DFT results

Task: estimate the r2SCAN+rVV10 result for the Pnma TlAgTe(100)/Fd-3m MgSc2S4(100) interface.
Answer: work of separation 0.810 J/m2, shortest film–substrate distance 2.59 Å and interface dipole (ID) -1.61 eV

Q: What does r2SCAN+rVV10 give for 1L-SiH/1L-MoTeS?
A: The binding energy per unit area is 9.92 meV/Å^2, the interlayer distance is 2.65 Å and the interfacial dipole shift is -0.0588 eV.

Q: What does r2SCAN+rVV10 give for the Fm-3m PrH2(110)/Cm AlGa3N4(010) [wurtzite (11-20)] interface?
A: The shortest film–substrate distance is 1.71 Å and the interface dipole (ID) is -2.08 eV.

Q: What does r2SCAN+rVV10 give for 1L-W0.5Mo0.5Te2/1L-WSe2?
A: The binding energy per unit area is 17.4 meV/Å^2, the interlayer distance is 3.73 Å and the interfacial dipole shift is -0.0469 eV.